Simulation summary

| compound | space group | case | method | E_f [eV per atom] |
|---|---|---|---|---|
| Sc2Fe3Si3 | C2/m, #12 | spin polarization neglected | DFT-r2SCAN | -0.41 |